1. a 2-atom Sn cluster on Ru(0001), with a quarter layer of O in hcp hollows (2×2), lowest heaped or upright form: r2SCAN+rVV10 (remark: the slab's magnetism may be an artefact) minimum Sn–Sn distance within the cluster 2.74 Å, min. distance to a surface ruthenium atom 2.67 Å, Bader charge transfer from the cluster to the support (positive when the cluster loses electrons) 0.43 e, net spin magnetization of the cluster by Hirshfeld partitioning 1.3 μ_B, binding energy of the cluster to the surface, relative to the free cluster in the same frozen geometry (positive if bound) 3.39 eV
2. Sn_4 cluster on bare TaN(100) with a distorted cubic structure of the substrate, energetically preferred 3D or upright adsorption geometry: DFT-PBEsol (remark: a soft, vacancy-free slab, unlike the real crystal) minimum Sn–Sn distance within the cluster 2.83 Å, min. distance to a surface tantalum atom 2.85 Å, Bader charge transfer from the cluster to the support (positive when the cluster loses electrons) -0.54 e, net spin magnetization of the cluster by Hirshfeld partitioning 0.0 μ_B, binding energy of the cluster to the surface, relative to the free cluster in the same frozen geometry (positive if bound) 5.16 eV
3. Sn cluster with 5 atoms on Ta(110), most stable horizontal arrangement: r2SCAN+rVV10 minimum Sn–Sn distance within the cluster 2.99 Å, min. distance to a surface tantalum atom 2.82 Å, Bader charge transfer from the cluster to the support (positive when the cluster loses electrons) -1.30 e, net spin magnetization of the cluster by Hirshfeld partitioning 0.0 μ_B, binding energy of the cluster to the surface, relative to the free cluster in the same frozen geometry (positive if bound) 13.72 eV
4. Sn_5 supported on hydroxylated α-Al2O3 (0001) with 15.3 bridging OH/nm², most stable horizontal arrangement: r2SCAN+rVV10 (remark: may include a change of the surface itself; the flat form isn't level) minimum Sn–Sn distance within the cluster 2.82 Å, min. distance to a surface oxygen atom 2.47 Å, Bader charge transfer from the cluster to the support (positive when the cluster loses electrons) 0.12 e, net spin magnetization of the cluster by Hirshfeld partitioning 0.0 μ_B, binding energy of the cluster to the surface, relative to the free cluster in the same frozen geometry (positive if bound) 1.78 eV
5. Sn_6/TiN(100) (clean surface), energetically preferred 3D or upright adsorption geometry: r2SCAN+rVV10 minimum Sn–Sn distance within the cluster 2.94 Å, min. distance to a surface nitrogen atom 2.52 Å, Bader charge transfer from the cluster to the support (positive when the cluster loses electrons) -0.69 e, net spin magnetization of the cluster by Hirshfeld partitioning 0.0 μ_B, binding energy of the cluster to the surface, relative to the free cluster in the same frozen geometry (positive if bound) 5.05 eV
6. Sn cluster with 6 atoms on Ti(0001), energetically preferred 3D or upright adsorption geometry: DFT-PBEsol (remark: the program warned about an electronic state; the slab's magnetism may be an artefact) minimum Sn–Sn distance within the cluster 2.91 Å, min. distance to a surface titanium atom 2.59 Å, net spin magnetization of the cluster by Hirshfeld partitioning 0.0 μ_B, binding energy of the cluster to the surface, relative to the free cluster in the same frozen geometry (positive if bound) 15.08 eV
7. supported cluster of 4 tin atoms on bare β-Mo2N(001), most stable horizontal arrangement: DFT-PBEsol minimum Sn–Sn distance within the cluster 3.05 Å, min. distance to a surface nitrogen atom 2.55 Å, Bader charge transfer from the cluster to the support (positive when the cluster loses electrons) -0.10 e, net spin magnetization of the cluster by Hirshfeld partitioning 0.0 μ_B, binding energy of the cluster to the surface, relative to the free cluster in the same frozen geometry (positive if bound) 10.76 eV
8. a 4-atom Sn cluster on monolayer MoS2, lowest flat-lying form: r2SCAN+rVV10 minimum Sn–Sn distance within the cluster 2.82 Å, min. distance to a surface sulfur atom 2.77 Å, Bader charge transfer from the cluster to the support (positive when the cluster loses electrons) 0.37 e, net spin magnetization of the cluster by Hirshfeld partitioning 0.0 μ_B, binding energy of the cluster to the surface, relative to the free cluster in the same frozen geometry (positive if bound) 1.00 eV
9. Sn_3 on clean Si(100)-p(2×2) with buckled dimers, most stable horizontal arrangement: r2SCAN+rVV10 minimum Sn–Sn distance within the cluster 3.06 Å, min. distance to a surface silicon atom 2.70 Å, net spin magnetization of the cluster by Hirshfeld partitioning 0.0 μ_B, binding energy of the cluster to the surface, relative to the free cluster in the same frozen geometry (positive if bound) 7.46 eV
10. a 6-atom Sn cluster on α-cristobalite SiO2(101) with 4.9 single silanols per nm², lowest heaped or upright form: r2SCAN+rVV10 minimum Sn–Sn distance within the cluster 2.86 Å, min. distance to a surface hydrogen atom 2.95 Å, Bader charge transfer from the cluster to the support (positive when the cluster loses electrons) 0.13 e, net spin magnetization of the cluster by Hirshfeld partitioning 0.0 μ_B, binding energy of the cluster to the surface, relative to the free cluster in the same frozen geometry (positive if bound) 0.61 eV
11. a 3-atom Sn cluster on bare tetragonal W2N(001), of the β-Mo2N type, lowest flat-lying form: DFT-PBEsol (remark: the surface is metastable, as it has a lower form) minimum Sn–Sn distance within the cluster 3.11 Å, min. distance to a surface nitrogen atom 2.48 Å, Bader charge transfer from the cluster to the support (positive when the cluster loses electrons) 0.01 e, net spin magnetization of the cluster by Hirshfeld partitioning 0.0 μ_B, binding energy of the cluster to the surface, relative to the free cluster in the same frozen geometry (positive if bound) 8.97 eV
12. Sn cluster with 3 atoms on W(110), most stable horizontal arrangement: r2SCAN+rVV10 minimum Sn–Sn distance within the cluster 3.01 Å, min. distance to a surface tungsten atom 2.75 Å, Bader charge transfer from the cluster to the support (positive when the cluster loses electrons) -0.08 e, net spin magnetization of the cluster by Hirshfeld partitioning 0.0 μ_B, binding energy of the cluster to the surface, relative to the free cluster in the same frozen geometry (positive if bound) 10.02 eV
13. a 3-atom Sn cluster on Cu(111), lowest flat-lying form: r2SCAN+rVV10 minimum Sn–Sn distance within the cluster 3.06 Å, min. distance to a surface copper atom 2.56 Å, Bader charge transfer from the cluster to the support (positive when the cluster loses electrons) 0.59 e, net spin magnetization of the cluster by Hirshfeld partitioning 0.0 μ_B, binding energy of the cluster to the surface, relative to the free cluster in the same frozen geometry (positive if bound) 6.35 eV
14. tin cluster (n = 5) on a monolayer WSe2 support, energetically preferred 3D or upright adsorption geometry: r2SCAN+rVV10 minimum Sn–Sn distance within the cluster 2.82 Å, min. distance to a surface selenium atom 3.14 Å, Bader charge transfer from the cluster to the support (positive when the cluster loses electrons) 0.13 e, net spin magnetization of the cluster by Hirshfeld partitioning 0.0 μ_B, binding energy of the cluster to the surface, relative to the free cluster in the same frozen geometry (positive if bound) 0.81 eV